Calculated properties

a-InGaZnO4 cooled at a rate of 3 × 10¹² K/s, Zn atom (bonded to 4 O; 3.66 Å from the defect) at an O vacancy (charge +2; the missing O was bonded to 1 In and 2 Ga; nearest metals Ga at 2.4 Å, Zn at 2.7 Å, Ga at 2.7 Å, In at 2.8 Å and Zn at 2.8 Å) by r2SCAN (remark: not checked against measurements; a learned potential made the glass; without the cell's charged background, about 0.2 eV higher per unit of positive charge; with the core hole its sign may differ) -> Zn 1s binding energy shift in the initial-state approximation, relative to the Zn mean in the pristine film 0.28 eV, Zn 1s BE shift (initial state only, same atom, defective minus pristine) 0.23 eV
amorphous In-Ga-Zn oxide (In:Ga:Zn = 1:1:4), Zn atom (bonded to 4 O; 2.45 Å from the defect) at interstitial H (charge +1; as a hydroxyl; nearest metals Zn at 2.4 Å, Ga at 2.5 Å, Zn at 2.7 Å, Zn at 2.7 Å and Zn at 2.7 Å) by r2SCAN (remark: not checked against measurements; a learned potential made the glass; includes a lasting rearrangement of the glass; without the cell's charged background, about 0.2 eV higher per unit of positive charge; with the core hole its sign may differ) -> Zn 1s binding energy shift in the initial-state approximation, relative to the Zn mean in the pristine film 0.18 eV, Zn 1s BE shift (initial state only, same atom, defective minus pristine) 0.09 eV
non-crystalline In–Ga–Zn oxide with [In]:[Ga]:[Zn] = 5:1:6, Zn atom (bonded to 4 O; 3.99 Å from the defect) at an O vacancy holding one H (charge +1; as H on metal; the missing O was bonded to 4 In; nearest metals In at 1.9 Å, In at 2.3 Å, In at 2.3 Å, In at 2.4 Å and In at 3.8 Å) by r2SCAN (remark: not checked against measurements; a learned potential made the glass; without the cell's charged background, about 0.2 eV higher per unit of positive charge; with the core hole its sign may differ) -> Zn 1s binding energy shift in the initial-state approximation, relative to the Zn mean in the pristine film 0.20 eV, Zn 1s BE shift (initial state only, same atom, defective minus pristine) -0.03 eV
amorphous In-Zn oxide (In:Zn = 1:2), Zn atom (neighbours O at 1.89, 1.92 and 1.92 Å; nearest metal Zn at 3.06 Å; 2.65 Å from the defect) at an O vacancy (charge +2; the missing O was bonded to 1 In and 3 Zn; nearest metals In at 2.3 Å, Zn at 2.4 Å, Zn at 2.5 Å, Zn at 2.7 Å and Zn at 3.3 Å) by r2SCAN (remark: not checked against measurements; a learned potential made the glass; without the cell's charged background, about 0.2 eV higher per unit of positive charge; with the core hole its sign may differ) -> Zn 1s binding energy shift in the initial-state approximation, relative to the Zn mean in the pristine film 0.73 eV, Zn 1s BE shift (initial state only, same atom, defective minus pristine) 0.57 eV
Ga-Zn-O in the amorphous phase (Ga:Zn at. ratio 1:1), Zn atom (bonded to 4 O; 3.27 Å from the defect) at interstitial H (charge -1; as H on metal; nearest metals Zn at 1.6 Å, Zn at 1.9 Å, Ga at 2.2 Å, Ga at 3.0 Å and Ga at 3.1 Å) by r2SCAN (remark: not checked against measurements; a learned potential made the glass; usually not the lowest form at this charge; without the cell's charged background, about 0.2 eV higher per unit of positive charge; with the core hole its sign may differ) -> Zn 1s binding energy shift in the initial-state approximation, relative to the Zn mean in the pristine film -0.33 eV, Zn 1s BE shift (initial state only, same atom, defective minus pristine) -0.04 eV
In-Zn-O in the amorphous phase (In:Zn at. ratio 1:3), Zn atom (bonded to 5 O; 2.28 Å from the defect) at interstitial H (charge +1; as a hydroxyl; nearest metals Zn at 2.2 Å, Zn at 2.3 Å, In at 2.7 Å, In at 2.8 Å and Zn at 2.9 Å) by r2SCAN (remark: not checked against measurements; a learned potential made the glass; without the cell's charged background, about 0.2 eV higher per unit of positive charge; with the core hole its sign may differ) -> Zn 1s binding energy shift in the initial-state approximation, relative to the Zn mean in the pristine film 0.05 eV, Zn 1s BE shift (initial state only, same atom, defective minus pristine) 0.18 eV
Ga-Zn-O in the amorphous phase (Ga:Zn at. ratio 1:5), Zn atom (bonded to 4 O; 3.75 Å from the defect) at interstitial H (charge -1; as a hydroxyl; nearest metals Zn at 2.4 Å, Zn at 2.4 Å, Zn at 2.6 Å, Zn at 2.6 Å and Zn at 3.3 Å) by r2SCAN (remark: not checked against measurements; a learned potential made the glass; it may ionize in a larger cell; metals trap two of the electrons, and in HSE06 such forms are almost never as stable as charge +1; includes a lasting rearrangement of the glass; without the cell's charged background, about 0.2 eV higher per unit of positive charge; with the core hole its sign may differ) -> Zn 1s binding energy shift in the initial-state approximation, relative to the Zn mean in the pristine film -0.48 eV, Zn 1s BE shift (initial state only, same atom, defective minus pristine) 0.00 eV
amorphous In-Ga-Zn oxide (In:Ga:Zn = 1:2:1), Zn atom (bonded to 4 O; 3.86 Å from the defect) at an O vacancy holding one H (charge +1; as H on metal; the missing O was bonded to 1 In and 2 Ga; nearest metals Ga at 1.8 Å, In at 1.9 Å, Ga at 2.2 Å, Ga at 3.6 Å and Ga at 3.7 Å) by r2SCAN (remark: not checked against measurements; a learned potential made the glass; includes a lasting rearrangement of the glass; without the cell's charged background, about 0.2 eV higher per unit of positive charge; with the core hole its sign may differ) -> Zn 1s binding energy shift in the initial-state approximation, relative to the Zn mean in the pristine film -0.19 eV, Zn 1s BE shift (initial state only, same atom, defective minus pristine) 0.07 eV
Ga-Zn-O in the amorphous phase (Ga:Zn at. ratio 2:1), Zn atom (bonded to 4 O and 1 H; to 5 O without the defect; 1.81 Å from the defect) at interstitial H (charge -1; as H on metal; nearest metals Zn at 1.7 Å, Zn at 1.8 Å, Zn at 1.9 Å, Ga at 3.1 Å and Ga at 3.5 Å) by r2SCAN (remark: not checked against measurements; a learned potential made the glass; usually not the lowest form at this charge; includes a lasting rearrangement of the glass; without the cell's charged background, about 0.2 eV higher per unit of positive charge; with the core hole its sign may differ) -> Zn 1s binding energy shift in the initial-state approximation, relative to the Zn mean in the pristine film 0.30 eV, Zn 1s BE shift (initial state only, same atom, defective minus pristine) 0.73 eV
non-crystalline In–Ga–Zn oxide with [In]:[Ga]:[Zn] = 1:1:2, Zn atom (bonded to 4 O; 3.84 Å from the defect) at interstitial H (charge +1; as a hydroxyl; nearest metals Ga at 2.4 Å, Zn at 2.5 Å, Ga at 3.2 Å, In at 3.3 Å and In at 3.6 Å) by r2SCAN (remark: not checked against measurements; a learned potential made the glass; without the cell's charged background, about 0.2 eV higher per unit of positive charge; with the core hole its sign may differ) -> Zn 1s binding energy shift in the initial-state approximation, relative to the Zn mean in the pristine film 0.01 eV, Zn 1s BE shift (initial state only, same atom, defective minus pristine) -0.16 eV
non-crystalline In–Ga–Zn oxide with [In]:[Ga]:[Zn] = 2:1:3, Zn atom (bonded to 5 O; 2.94 Å from the defect) at interstitial H (charge +1; as a hydroxyl; nearest metals Zn at 2.5 Å, In at 2.7 Å, In at 2.7 Å, In at 2.7 Å and Zn at 2.9 Å) by r2SCAN (remark: not checked against measurements; a learned potential made the glass; includes a lasting rearrangement of the glass; without the cell's charged background, about 0.2 eV higher per unit of positive charge; with the core hole its sign may differ) -> Zn 1s binding energy shift in the initial-state approximation, relative to the Zn mean in the pristine film -0.21 eV, Zn 1s BE shift (initial state only, same atom, defective minus pristine) 0.11 eV
non-crystalline In–Ga–Zn oxide with [In]:[Ga]:[Zn] = 3:1:1, Zn atom (neighbours O at 1.98, 2.00, 2.02, 2.08 and 2.11 Å; nearest metal Ga at 2.79 Å), undefected host, quenched structure no. 2 by r2SCAN (remark: not checked against measurements; a learned potential made the glass) -> Zn 1s binding energy shift in the initial-state approximation, relative to the Zn mean in the pristine film -0.24 eV
non-crystalline In–Ga–Zn oxide with [In]:[Ga]:[Zn] = 4:2:3, Zn atom (bonded to 4 O; 2.54 Å from the defect) at interstitial H (charge -1; as a hydroxyl; nearest metals Zn at 2.5 Å, In at 2.7 Å, In at 2.7 Å, In at 2.9 Å and Ga at 3.1 Å) by r2SCAN (remark: not checked against measurements; a learned potential made the glass; it may ionize in a larger cell; metals trap two of the electrons, and in HSE06 such forms are almost never as stable as charge +1; without the cell's charged background, about 0.2 eV higher per unit of positive charge; with the core hole its sign may differ) -> Zn 1s binding energy shift in the initial-state approximation, relative to the Zn mean in the pristine film 0.22 eV, Zn 1s BE shift (initial state only, same atom, defective minus pristine) -0.09 eV
non-crystalline In–Ga–Zn oxide with [In]:[Ga]:[Zn] = 1:3:2, Zn atom (bonded to 4 O; 2.79 Å from the defect) at interstitial H (charge -1; as H on metal; nearest metals Ga at 1.6 Å, Ga at 2.5 Å, Zn at 2.8 Å, Zn at 2.9 Å and Zn at 3.4 Å) by r2SCAN (remark: not checked against measurements; a learned potential made the glass; usually not the lowest form at this charge; includes a lasting rearrangement of the glass; without the cell's charged background, about 0.2 eV higher per unit of positive charge; with the core hole its sign may differ) -> Zn 1s binding energy shift in the initial-state approximation, relative to the Zn mean in the pristine film 0.01 eV, Zn 1s BE shift (initial state only, same atom, defective minus pristine) 0.05 eV
amorphous In-Ga-Zn oxide (In:Ga:Zn = 1:3:6), Zn atom (bonded to 5 O; to 4 O without the defect; 3.43 Å from the defect) at an O vacancy holding one H (charge -1; as H on metal; the missing O was bonded to 2 Ga and 2 Zn; nearest metals Ga at 1.3 Å, Zn at 1.8 Å, Zn at 2.0 Å, Zn at 3.1 Å and Ga at 3.6 Å) by r2SCAN (remark: not checked against measurements; a learned potential made the glass; metals trap two of the electrons, and in HSE06 such forms are almost never as stable as charge +1; includes a lasting rearrangement of the glass; without the cell's charged background, about 0.2 eV higher per unit of positive charge; with the core hole its sign may differ) -> Zn 1s binding energy shift in the initial-state approximation, relative to the Zn mean in the pristine film 0.01 eV, Zn 1s BE shift (initial state only, same atom, defective minus pristine) -0.30 eV
non-crystalline In–Ga–Zn oxide with [In]:[Ga]:[Zn] = 2:1:2, Zn atom (bonded to 4 O; 3.71 Å from the defect) at interstitial H (charge -1; as a hydroxyl; nearest metals Ga at 2.4 Å, Zn at 2.4 Å, Zn at 2.6 Å, Zn at 2.7 Å and Zn at 2.9 Å) by r2SCAN (remark: not checked against measurements; a learned potential made the glass; metals trap two of the electrons, and in HSE06 such forms are almost never as stable as charge +1; includes a lasting rearrangement of the glass; without the cell's charged background, about 0.2 eV higher per unit of positive charge; with the core hole its sign may differ) -> Zn 1s binding energy shift in the initial-state approximation, relative to the Zn mean in the pristine film -0.10 eV, Zn 1s BE shift (initial state only, same atom, defective minus pristine) -0.02 eV
non-crystalline In–Ga–Zn oxide with [In]:[Ga]:[Zn] = 4:1:1, Zn atom (neighbours O at 2.00, 2.01, 2.07, 2.11 and 2.16 Å; nearest metal In at 2.81 Å), undefected host, quenched structure no. 3 by r2SCAN (remark: not checked against measurements; a learned potential made the glass) -> Zn 1s binding energy shift in the initial-state approximation, relative to the Zn mean in the pristine film 0.07 eV
non-crystalline In–Ga–Zn oxide with [In]:[Ga]:[Zn] = 2:3:1, Zn atom (bonded to 4 O; 3.14 Å from the defect) at an O vacancy holding two H (charge 0; as two H on metals; the missing O was bonded to 1 In and 2 Ga; nearest metals Ga at 1.8 Å, In at 2.1 Å, Ga at 2.5 Å, Zn at 3.3 Å and Ga at 3.4 Å) by r2SCAN (remark: not checked against measurements; a learned potential made the glass; with the core hole its sign may differ) -> Zn 1s binding energy shift in the initial-state approximation, relative to the Zn mean in the pristine film 0.16 eV, Zn 1s BE shift (initial state only, same atom, defective minus pristine) -0.12 eV
amorphous In-Zn oxide (In:Zn = 1:1), Zn atom (bonded to 4 O; 3.11 Å from the defect) at interstitial H (charge -1; as H on metal; nearest metals Zn at 1.7 Å, Zn at 1.8 Å, In at 2.8 Å, Zn at 2.9 Å and Zn at 3.1 Å) by r2SCAN (remark: not checked against measurements; a learned potential made the glass; usually not the lowest form at this charge; without the cell's charged background, about 0.2 eV higher per unit of positive charge; with the core hole its sign may differ) -> Zn 1s binding energy shift in the initial-state approximation, relative to the Zn mean in the pristine film 0.14 eV, Zn 1s BE shift (initial state only, same atom, defective minus pristine) -0.13 eV
In-Zn-O in the amorphous phase (In:Zn at. ratio 2:1), Zn atom (bonded to 4 O; 3.63 Å from the defect) at interstitial H (charge -1; as H on metal; nearest metals In at 1.8 Å, In at 1.9 Å, Zn at 2.9 Å, In at 3.0 Å and Zn at 3.4 Å) by r2SCAN (remark: not checked against measurements; a learned potential made the glass; usually not the lowest form at this charge; without the cell's charged background, about 0.2 eV higher per unit of positive charge; with the core hole its sign may differ) -> Zn 1s binding energy shift in the initial-state approximation, relative to the Zn mean in the pristine film 0.10 eV, Zn 1s BE shift (initial state only, same atom, defective minus pristine) -0.07 eV
non-crystalline In–Ga–Zn oxide with [In]:[Ga]:[Zn] = 2:2:1, Zn atom (neighbours O at 1.97, 2.00, 2.02 and 2.04 Å; nearest metal Ga at 3.03 Å), undefected host, quenched structure no. 5 by r2SCAN (remark: not checked against measurements; a learned potential made the glass) -> Zn 1s binding energy shift in the initial-state approximation, relative to the Zn mean in the pristine film 0.12 eV
non-crystalline In–Ga–Zn oxide with [In]:[Ga]:[Zn] = 2:1:1, Zn atom (bonded to 4 O; 2.56 Å from the defect) at interstitial H (charge +1; as a hydroxyl; nearest metals Ga at 2.5 Å, Zn at 2.6 Å, In at 2.7 Å, Zn at 2.8 Å and In at 3.0 Å) by r2SCAN (remark: not checked against measurements; a learned potential made the glass; includes a lasting rearrangement of the glass; without the cell's charged background, about 0.2 eV higher per unit of positive charge; with the core hole its sign may differ) -> Zn 1s binding energy shift in the initial-state approximation, relative to the Zn mean in the pristine film 0.28 eV, Zn 1s BE shift (initial state only, same atom, defective minus pristine) 0.02 eV
non-crystalline In–Ga–Zn oxide with [In]:[Ga]:[Zn] = 3:1:2, Zn atom (bonded to 5 O; 3.30 Å from the defect) at interstitial H (charge -1; as H on metal; nearest metals Ga at 1.6 Å, In at 2.2 Å, Zn at 3.2 Å, Zn at 3.3 Å and Zn at 3.3 Å) by r2SCAN (remark: not checked against measurements; a learned potential made the glass; usually not the lowest form at this charge; without the cell's charged background, about 0.2 eV higher per unit of positive charge; with the core hole its sign may differ) -> Zn 1s binding energy shift in the initial-state approximation, relative to the Zn mean in the pristine film -0.15 eV, Zn 1s BE shift (initial state only, same atom, defective minus pristine) -0.08 eV
non-crystalline In–Ga–Zn oxide with [In]:[Ga]:[Zn] = 3:2:1, Zn atom (bonded to 5 O; 2.55 Å from the defect) at interstitial H (charge +1; as a hydroxyl; nearest metals Ga at 2.4 Å, Zn at 2.5 Å, Ga at 3.1 Å, In at 3.2 Å and Zn at 3.7 Å) by r2SCAN (remark: not checked against measurements; a learned potential made the glass; without the cell's charged background, about 0.2 eV higher per unit of positive charge; with the core hole its sign may differ) -> Zn 1s binding energy shift in the initial-state approximation, relative to the Zn mean in the pristine film -0.35 eV, Zn 1s BE shift (initial state only, same atom, defective minus pristine) 0.27 eV